Computed values

When Pb3TiO5 in P4mm is calculated with DFT-HSE06, the magnetization M is 0.0 μB/atom.
We ran r²SCANh on Zn8Ga15TiO32 in R-3m (remark: the magnetic order is undecided) and found that its magnetization M is 0.0 μB/atom.
When Ti4InN2 in Cmcm is calculated with DFT-r2SCAN, the magnetization M is 0.0 μB/atom.
When MgTi4N5 in R-3m is calculated with DFT-r2SCAN, the magnetization M is 0.0 μB/atom.
When ordered K0.5Li0.5F in C2/c is calculated with r²SCAN+rVV10, the magnetization M is 0.0 μB/atom.
We ran r²SCAN+rVV10 on Cs2Pd2Hg in R-3m (remark: the magnetic order is undecided) and found that its magnetization M is 0.1 μB/atom.
We ran DFT-r2SCAN on Bi16MnSn15O56 in P-1 (remark: the magnetic order is undecided) and found that its magnetization M is 0.0 μB/atom.
When MgZnGe in P4/nmm is calculated with DFT-r2SCAN, the magnetization M is 0.0 μB/atom.
When Co2GaGe in Fm-3m is calculated with DFT-r2SCAN, the magnetization M is 0.4 μB/atom.
We ran DFT-r2SCAN on Lu17Al6HfO36 in P1 (remark: the magnetic order is undecided) and found that its magnetization M is 0.0 μB/atom.
When normal spinel magnesium orthostannate in Fd-3m is calculated with DFT-r2SCAN, the magnetization M is 0.0 μB/atom.
We ran DFT-r2SCAN on double perovskite Sr2MnTeO6 in P21/c and found that its magnetization M is 0.0 μB/atom.
When huntite-type neodymium gallium borate is calculated with DFT-HSE06 (remark: 4f moments left out), the magnetization M is 0.0 μB/atom.
We ran DFT-r2SCAN on TmFe2Al in Pmma (remark: 4f moments left out; the magnetic order is undecided) and found that its magnetization M is 1.1 μB/atom.
When Sc2OsIr in Fm-3m is calculated with DFT-PBEsol, the magnetization M is 0.0 μB/atom.
We ran DFT-r2SCAN on PbCu2CdSeS3 in Cm and found that its magnetization M is 0.0 μB/atom.
We ran HSE06+D3 on Pb18PdTiO22 in I4 and found that its magnetization M is 0.0 μB/atom.
We ran DFT-r2SCAN on Mg14CdSn in P-6m2 and found that its magnetization M is 0.0 μB/atom.
When Sc2SiTe in I41/amd is calculated with r²SCAN+rVV10, the magnetization M is 0.0 μB/atom.
We ran r²SCAN+U on Ni2VO2(BO3) in P21212 and found that its magnetization M is 0.0 μB/atom.
We ran DFT-r2SCAN on Hf4RuCu in P4/mmm and found that its magnetization M is 0.0 μB/atom.
We ran DFT-r2SCAN on Ga2Si2O7 in C2/m and found that its magnetization M is 0.0 μB/atom.
We ran r²SCAN+rVV10 on Ta3Nb2Re in Cmmm and found that its magnetization M is 0.0 μB/atom.
When Li4EuIn in F-43m is calculated with DFT-r2SCAN, the magnetization M is 0.0 μB/atom.
When KHgBr3 in C2/c is calculated with r²SCAN+rVV10, the magnetization M is 0.0 μB/atom.
We ran DFT-r2SCAN on TaFe7Co24 in Pm-3m and found that its magnetization M is 1.9 μB/atom.
We ran DFT-r2SCAN on ZrPtZn in Cmcm and found that its magnetization M is 0.0 μB/atom.
When HgCd2S3 in Cc is calculated with HSEsol, the magnetization M is 0.0 μB/atom.
We ran DFT-r2SCAN on AgAu5 in Cm and found that its magnetization M is 0.0 μB/atom.
We ran DFT-r2SCAN on Li4Ba3Bi4 in Immm and found that its magnetization M is 0.0 μB/atom.
When Ba2Sn3O8 in C2/m is calculated with HSEsol, the magnetization M is 0.0 μB/atom.
We ran r²SCANh on In26AsN27 in F-43m and found that its magnetization M is 0.0 μB/atom.